DFT results

trigonal SeTeZr (P3m1, trigonal), neutral Se vacancy defect (VSe), 27 atoms per supercell | DFT-LDA | DOS within ~0.4 eV of E_F 0.379 states/eV per atom
orthorhombic Ti-Mo compound TiMo7 (Cmmm, orthorhombic), Nb atom occupying a Mo lattice site (NbMo) (site 1 of 4), 14.3% Nb doping | r²SCAN | DOS within ~0.4 eV of E_F 0.620 states/eV per atom
hexagonal dihafnium sulfide (P63/mmc, hexagonal), neutral interstitial N atom (N_i), 24 atoms per supercell | GGA-PBEsol | DOS within ~0.4 eV of E_F 0.398 states/eV per atom
HfZrS3Te (P3m1), As substituting for S (site 3 of 3), 16.7% As | rev-vdW-DF2 | DOS within ~0.4 eV of E_F 0.329 states/eV per atom
rhombohedral ordered In0.25Ga0.75As0.5Sb0.5 (R3m, rhombohedral), N atom occupying an As lattice site (NAs) (next to 3 Ga and 1 In), 12.5% N doping | GGA-PBE | DOS within ~0.4 eV of E_F 0.122 states/eV per atom
orthorhombic titanium tantalum vanadium oxide (Ti2TaVO8) (Pmm2, orthorhombic) | GGA-PBE | DOS within ~0.4 eV of E_F 0.263 states/eV per atom | DOS spin polarization near E_F 51.57 % | maximum atom-resolved spin moment 1.501 μ_B
triclinic palladium platinum germanide (PdPtGe) (P1, triclinic), neutral Pt vacancy defect (VPt) (site 2 of 3), 27 atoms per supercell | r²SCAN | DOS within ~0.4 eV of E_F 0.241 states/eV per atom
YCu4Al8 (Immm) | GGA-PBEsol | DOS within ~0.4 eV of E_F 0.269 states/eV per atom